DFT results

| Compound | Space group | System | Method | Ionization potential [eV] |
|---|---|---|---|---|
| (110)-oriented GaCaI3 surface | C2/m | film 6.5 angstroms in thickness | HSE06 | 6.48 |
| (010)-oriented Ag2GeSiS4 surface | Pmn21 | film 12.8 angstroms in thickness | HSE06 | 6.15 |
| WSTe | - | two-dimensional structure | vdW-DF-cx | 5.01 |
| (100)-oriented HgAg2GeSe4 surface | I-42m | film 14.7 angstroms in thickness | optPBE-vdW | 5.99 |
| (11-20)-oriented KGeVCl6 surface | P312 | film 13.0 angstroms in thickness | PBEsol | 5.14 |
| (100)-oriented BaLi2SiTe4 surface | I-42m | film 11.2 angstroms in thickness | r²SCAN | 5.69 |
| (110)-oriented Fr5Br2I3 surface | C2/m | film 15.2 angstroms in thickness | HSE06 | 5.79 |
| (010)-oriented AlGa4As5 surface | Cm | film 6.0 angstroms in thickness | r2SCAN+D3(BJ) | 5.37 |
| (010)-oriented AlGaS2Se surface | Cm | film 7.5 angstroms in thickness | HISS | 7.04 |
| (010)-oriented NiCuSbS3 surface | P212121 | film 7.4 angstroms in thickness | r²SCAN | 5.35 |
| (001)-oriented TiSc2O5 surface | Cmcm | film 10.0 angstroms in thickness | HSE06 | 8.39 |
| Mo2WSe6 | - | two-dimensional structure | PBEsol | 5.29 |
| (100)-oriented LiFrPo surface | P4/nmm | film 15.4 angstroms in thickness | r²SCAN | 3.78 |
| (100)-oriented NaCsTe surface | P4/nmm | film 13.1 angstroms in thickness | HSE06 | 4.21 |
| (11-20)-oriented dilithium peroxide surface | P-6m2 | film 7.8 angstroms in thickness | HSE12 | 5.28 |
| Ge2Sb2Se5 | P-3m1 | two-dimensional structure, 2-layer | rev-vdW-DF2 | 5.15 |